Simulation summary

Task: estimate the r²SCAN result for Co₂NiPtCu₆ in Pm, #6.
Answer: E_f 0.02 eV/atom

Task: estimate the r²SCAN result for CrPt₃ in P6₃/mmc, #194.
Answer: E_f -0.25 eV/atom

Q: What does MACE-MPA-0 (machine-learned potential) give for BaNiSb in P2₁3, #198?
A: The E_f is -0.63 eV/atom.

Q: What does HSE06 give for Cd4O2SeS in I-4?
A: The E_f is -0.84 eV/atom.

Task: estimate the PBEsol result for Ba₂AuN in R3m, #160.
Answer: E_f -0.56 eV/atom

Task: estimate the r2SCAN+D3(BJ)+SOC result for Sb₂SeTe₂ in P2₁/m, #11 (remark: doubtful: it includes the strain energy of another functional's geometry).
Answer: E_f -0.15 eV/atom

Q: What does HSE06 give for Ca₄MgS₅ in Immm, #71 (remark: doubtful: it includes the strain energy of another functional's geometry)?
A: The E_f is -2.12 eV/atom.

Q: What does r2SCAN+SOC give for BaNbRhAs₂ in I4̄m2, #119 (remark: doubtful: it includes the strain energy of another functional's geometry)?
A: The E_f is -0.94 eV/atom.

Q: What does PBEsol give for a two-dimensional crystal of Ge₈Se₃STe₄?
A: The E_f is -0.07 eV/atom.

Task: estimate the OFR2 result for Ru₄Cu₃Al₇ in P4/mmm, #123 (remark: doubtful: it includes the strain energy of another functional's geometry).
Answer: E_f -0.54 eV/atom

Task: estimate the LDA result for Cd2HgZn3Se6 in P3m1 (remark: doubtful: it includes the strain energy of another functional's geometry).
Answer: E_f -0.50 eV/atom

Q: What does r²SCAN give for Sr3PSb in Pmmn?
A: The E_f is -1.26 eV/atom.

Task: estimate the PBEsol result for Nb4Rh in R-3m.
Answer: E_f -0.16 eV/atom

Q: What does PET-OMat-S (machine-learned potential) give for CoAgCu₄ in P4mm, #99?
A: The E_f is 0.12 eV/atom.

Task: estimate the r2SCAN+D3(BJ)-ATM+SOC result for Y₅ScAs₃Te₃ in Cm, #8 (remark: doubtful: it includes the strain energy of another functional's geometry).
Answer: E_f -1.74 eV/atom

Task: estimate the r²SCAN result for SrCa3Ge2O8 in Amm2.
Answer: E_f -2.72 eV/atom